Q: What does DFT-r2SCAN give for In6 Ir1 (P4/mmm) (at 1 GPa)?
A: The lowest optical phonon at the zone centre (negative if imaginary) is 19.24 cm⁻¹.

Q: What does PET-OMat-S (machine-learned potential) give for As4 Cd1 Ge2 Mg1 (I-4) (ε_[100] = -1%, uniaxial)?
A: The lowest optical phonon at the zone centre (negative if imaginary) is 50.18 cm⁻¹.

Q: What does MACE-MPA-0 (machine-learned potential) give for Cu3 Pd1 (I4/mmm)?
A: The lowest optical phonon at the zone centre (negative if imaginary) is 131.7 cm⁻¹.

Q: What does DFT-r2SCAN give for Al4 Fe1 Ni3 (P4/mmm) (+2.4% biaxial strain parallel to (100), zero out-of-plane strain)?
A: The lowest optical phonon at the zone centre (negative if imaginary) is 117.2 cm⁻¹.

Task: estimate the DFT-PBEsol result for α-Ta2C (P-3m1) (+1.6% biaxial strain parallel to (11-20), zero out-of-plane strain).
Answer: lowest optical phonon at the zone centre (negative if imaginary) 117.0 cm⁻¹

Task: estimate the PET-MAD-S 1.6 (machine-learned potential) result for HfNbSn (I4/mmm).
Answer: lowest optical phonon at the zone centre (negative if imaginary) 63.09 cm⁻¹

Task: estimate the DFT-PBEsol result for Nb1 Ti1 Zn2 (P4/mmm) (ε_[100] = -1%, uniaxial).
Answer: lowest optical phonon at the zone centre (negative if imaginary) 152.5 cm⁻¹

Task: estimate the PET-OMat-S (machine-learned potential) result for Ni1 V4 (C2/m) (+3% biaxial strain parallel to (001), zero out-of-plane strain).
Answer: lowest optical phonon at the zone centre (negative if imaginary) 116.8 cm⁻¹